DFT results

Calculations on a neutral Cu-on-Se antisite in cubic MoCu3Se4 (P-43m) (32-atom supercell) with DFT (PBEsol) yield a DOS near EF (about ±0.4 eV) of 0.627 states/eV per atom.

With r2SCAN+SOC, we obtain for a vanadium-on-Si substitution in trigonal tantalum disilicide (TaSi2) (P3212) (1 out of 18) a DOS near EF (about ±0.4 eV) of 0.322 states/eV per atom.

Calculations on orthorhombic La3Pt4Zn4 (Immm) with DFT-LDA yield a DOS near EF (about ±0.4 eV) of 0.510 states/eV per atom.

Calculations on a neutral Rh interstitial in CaRh2O6 (P-31m) (27-atom cell) with HSE06 hybrid DFT yield a DOS near EF (about ±0.4 eV) of 0.130 states/eV per atom, a spin polarization near the Fermi level of -99.89 %, a net spin magnetic moment per cell of 9 Bohr magnetons and a highest spin moment of any atom of 0.901 Bohr magnetons.